LDA (VWN) predicts that VBiO3 (Pm-3m) (on the lattice of AlBiO3) has a net magnetic moment of 0.00 μB/atom.
vdW-DF2 predicts that MnFe<sub>2</sub>CoNi (#42) ([010] axis strained by +2%, remaining dimensions unchanged) has a net magnetic moment of 1.42 μB/atom.